GFN1-xTB (tight binding) predicts that GaAl₄As₄Sb (space group #119) (remark: without LO-TO splitting) has a highest-frequency Γ mode without LO–TO splitting of 379 cm^-1.

DFT-LDA gives NiAs-type scandium monotelluride (remark: without LO-TO splitting) a highest-frequency Γ mode without LO–TO splitting of 237 cm^-1.

DFT (PBEsol) gives VNiSb (space group #216) (at 2.5 GPa) (remark: without LO-TO splitting) a highest-frequency Γ mode without LO–TO splitting of 238 cm^-1.

SOGGA predicts that Hg₂Mg₄S₃Se₃ (space group #156) (remark: without LO-TO splitting) has a highest-frequency Γ mode without LO–TO splitting of 378 cm^-1.

DFT (PBEsol) gives In₂AlGaTe₆ (space group #1) (remark: without LO-TO splitting) a highest-frequency Γ mode without LO–TO splitting of 322 cm^-1.

DFT (PBEsol) predicts that MgGeP2 (space group P-4m2) (remark: without LO-TO splitting) has a highest-frequency Γ mode without LO–TO splitting of 386 cm^-1.

r2SCAN meta-GGA predicts that CdHg5S2Se4 (space group P1) (+1% biaxial strain in the (001) plane, other dimensions held) (remark: without LO-TO splitting) has a highest-frequency Γ mode without LO–TO splitting of 254 cm^-1.

HSE06+D3(BJ) gives MgNbVO2F8 (space group Cm) (+3.6% uniaxial strain along [100]) (remark: without LO-TO splitting) a highest-frequency Γ mode without LO–TO splitting of 1177 cm^-1.

DFT (PBEsol) gives Cs₂Pb₂O₃ (space group #166) (remark: without LO-TO splitting) a highest-frequency Γ mode without LO–TO splitting of 614 cm^-1.

r2SCAN meta-GGA gives HfTiN₂S (space group #107) (+1% biaxial strain in the (001) plane) (remark: without LO-TO splitting) a highest-frequency Γ mode without LO–TO splitting of 660 cm^-1.

DFT-LDA gives antimony sulfobromide (space group #12) (at 2 GPa) (remark: without LO-TO splitting) a highest-frequency Γ mode without LO–TO splitting of 310 cm^-1.

SevenNet-l3i5 (machine-learned potential) predicts that SrCa₂Sb₂ (space group #164) (remark: without LO-TO splitting) has a highest-frequency Γ mode without LO–TO splitting of 166 cm^-1.

DFT (PBEsol) gives KIrS2 (space group R3m) (-1.5% uniaxial strain along [0001]) (remark: without LO-TO splitting) a highest-frequency Γ mode without LO–TO splitting of 346 cm^-1.

PET-MAD-S 1.6 (machine-learned potential) gives MgCu₂SiSeTe₃ (space group #8) (+2.25% biaxial strain in the (001) plane) (remark: without LO-TO splitting) a highest-frequency Γ mode without LO–TO splitting of 359 cm^-1.

r2SCAN meta-GGA predicts that RbBa2O6At (space group R-3) (remark: without LO-TO splitting) has a highest-frequency Γ mode without LO–TO splitting of 650 cm^-1.

PET-MAD-S 1.6 (machine-learned potential) predicts that SrBeSbH (space group P3m1) (+3% uniaxial strain along [0001]) (remark: without LO-TO splitting) has a highest-frequency Γ mode without LO–TO splitting of 1470 cm^-1.

rev-vdW-DF2 predicts that La₂PdCuGe₂ (space group #187) (at 6 GPa) (remark: without LO-TO splitting) has a highest-frequency Γ mode without LO–TO splitting of 239 cm^-1.

PET-MAD-S 1.6 (machine-learned potential) predicts that VNb₃C₂P₂ (space group #156) (remark: without LO-TO splitting) has a highest-frequency Γ mode without LO–TO splitting of 570 cm^-1.

PET-OMAD-S (machine-learned potential) gives SiGe9 (space group I-4m2) (-1.6% uniaxial strain along [110]) (remark: without LO-TO splitting) a highest-frequency Γ mode without LO–TO splitting of 383 cm^-1.

DFT (PBEsol) gives InGa3N2As2 (space group R3m) (remark: without LO-TO splitting) a highest-frequency Γ mode without LO–TO splitting of 549 cm^-1.

GFN1-xTB (tight binding) gives laitakarite (Bi₄Se₃) (+3% biaxial strain in the (0001) plane) (remark: without LO-TO splitting) a highest-frequency Γ mode without LO–TO splitting of 182 cm^-1.

r2SCAN meta-GGA predicts that CdHg₂Te₃ (space group #36) (remark: without LO-TO splitting) has a highest-frequency Γ mode without LO–TO splitting of 146 cm^-1.

HSE06 hybrid DFT predicts that CuPdP (space group #216) (remark: without LO-TO splitting) has a highest-frequency Γ mode without LO–TO splitting of 272 cm^-1.

HISS predicts that Nb₃B₄ (space group #71) (-2.4% biaxial strain in the (100) plane) (remark: without LO-TO splitting) has a highest-frequency Γ mode without LO–TO splitting of 870 cm^-1.